Task: estimate the LDA result for intermetallic TiPt3Al5 (space group #44).
Answer: DOS within ~0.2 eV of EF 0.598 states/eV per atom

Q: What does B1WC give for sodium gallium telluride (NaGaTe2) (space group #115)?
A: The strong-absorption onset (α = 10 μm⁻¹) is 3.021 eV, the reflectance at 589 nm is 20.83 %, the n(589 nm) is 2.659, the extinction coefficient κ (λ = 589 nm) is 0.219, the n(193 nm) is 2.024 and the extinction coefficient κ (λ = 193 nm) is 1.944.

Task: estimate the evGW@r2SCAN result for AlScHgSe2Te2 (space group #5).
Answer: theoretical min. direct gap 2.545 eV

Task: estimate the HSE06 result for intermetallic Gd2Pd6In (space group #164).
Answer: spin polarization near EF 4.59 % and highest spin magnetic moment among all atomic sites 7.098 μ_B

Q: What does mBEEF give for hafnium zirconium niobium nitride (HfZrNb2N4) (space group #156)?
A: The DOS within ~0.2 eV of EF is 0.297 states/eV per atom.

Task: estimate the MACE-MPA-0 (machine-learned potential) result for MgIrRuCoC (space group Pmmm).
Answer: shear modulus (VRH average) 101.5 GPa, E_VRH 262.1 GPa, Voigt-Reuss-Hill Poisson ratio ν_VRH 0.292, longitudinal wave velocity of the polycrystalline aggregate 5.770 km/s, polycrystalline shear wave velocity 3.130 km/s and Debye characteristic temperature from elastic data 448.5 K

Task: estimate the PBEsol result for W3MoO12 (space group Pmm2) (+1% biaxial strain in the (010) plane).
Answer: volume 14.1 Å³/atom

Task: estimate the PBEsol+SOC result for intermetallic LaGaSn (space group #191).
Answer: theoretical energy gap 0.00 eV